Calculated properties

When neutral zinc on the silver site in Ag3Zn in P6_3/mmc (24-atom cell) is calculated with DFT-r2SCAN, the average displacement of first-nearest-neighbor atoms away from the defect site is -0.024 Å and the largest displacement magnitude among host-lattice atoms is 0.078 Å.